Calculated properties

* tetragonal Ge2 Ru4 Ta1 Y1 [P4/mmm]: r2SCAN net magnetic moment μ 0.00 μB/atom
* monoclinic Mg1 O3 Pd1 [C2/m]: r²SCAN+rVV10 net magnetic moment μ 0.00 μB/atom
* Se5S [P2/c]: r2SCAN net magnetic moment μ 0.00 μB/atom
* rhombohedral Co1 Ge3 Ni3 Sb9 [R-3]: r2SCAN net magnetic moment μ 0.00 μB/atom
* orthorhombic N3 Ni1 Sc4 [Cmcm]: r2SCAN net magnetic moment μ 0.00 μB/atom
* HfBi [P213]: r2SCAN net magnetic moment μ 0.00 μB/atom
* monoclinic Al9 Cu5 S20 Ti1 [Cm]: r2SCAN (remark: the magnetic order is undecided) net magnetic moment μ 0.00 μB/atom
* tetragonal Ga4 Sm9 [I4/m]: r2SCAN (remark: 4f moments left out) net magnetic moment μ 0.00 μB/atom
* cubic Ba2 In5 Sn12 [Fd-3m]: r2SCAN net magnetic moment μ 0.00 μB/atom
* rhombohedral B2 Ca1 Ge2 O6 [R-3]: HSE06 net magnetic moment μ 0.00 μB/atom
* monoclinic F2 O2 Sc1 Y1 [P2_1]: r2SCAN net magnetic moment μ 0.00 μB/atom
* rhombohedral hafnium lead carbide (Hf2PbC) [R-3m]: r2SCAN net magnetic moment μ 0.00 μB/atom
* cubic Li1 Pt1 Tl1 Zr1 [F-43m]: r²SCAN+rVV10 net magnetic moment μ 0.00 μB/atom
* orthorhombic Al2 As3 In1 [Cmc2_1]: r²SCANh net magnetic moment μ 0.00 μB/atom
* Na2NiTiO4 [P2/m]: r2SCAN net magnetic moment μ 0.00 μB/atom
* hexagonal Hf2 Te3 [P6_3/mmc]: rev-vdW-DF2 net magnetic moment μ 0.00 μB/atom
* monoclinic Ba3 Ga2 Ge4 [C2/m]: r2SCAN net magnetic moment μ 0.00 μB/atom
* garnet-type Li3Sm3Te2O12: r²SCANh (remark: 4f moments left out) net magnetic moment μ 0.00 μB/atom
* hexagonal yttrium disilicide (YSi2) [P6/mmm]: r2SCAN net magnetic moment μ 0.00 μB/atom
* tetragonal Bi1 In1 K1 [P4/nmm]: r²SCAN+rVV10 net magnetic moment μ 0.00 μB/atom
* cubic Ni20 P6 Ti3 [Fm-3m]: PBEsol net magnetic moment μ 0.00 μB/atom
* trigonal Bi2 Ca3 Sc3 Se4 [P-3m1]: r²SCAN+rVV10 net magnetic moment μ 0.00 μB/atom
* orthorhombic Be1 Pt1 Sc1 [Cmcm]: r2SCAN net magnetic moment μ 0.00 μB/atom
* trigonal Eu1 Mg1 O8 Si2 Sr2 [P-3]: r2SCAN (remark: the magnetic order is undecided) net magnetic moment μ 0.50 μB/atom
* W3B2 [Immm]: PBEsol net magnetic moment μ 0.00 μB/atom
* cubic Fe3 Pt1 [Pm-3n]: r2SCAN net magnetic moment μ 2.33 μB/atom [lab value: Fe3 Pt1 (Cu3Au type, Pm-3m): saturation moment per atom = 2.24 μB (0 K, ordered state)]
* TiNbO4 [I-4m2]: r2SCAN (remark: the magnetic order is undecided) net magnetic moment μ 0.11 μB/atom
* orthorhombic C10 Ca3 La2 [Immm]: r2SCAN net magnetic moment μ 0.00 μB/atom
* rhombohedral N4 Y3 Zn2 [R-3m]: r2SCAN net magnetic moment μ 0.00 μB/atom
* tetragonal As4 Hg1 Mg1 Si2 [I-4]: HSE06 net magnetic moment μ 0.00 μB/atom
* trigonal Be4 Ni5 Si2 [P-3m1]: r2SCAN net magnetic moment μ 0.00 μB/atom
* orthorhombic Br1 In1 O3 Se1 [Pnma]: r2SCAN net magnetic moment μ 0.00 μB/atom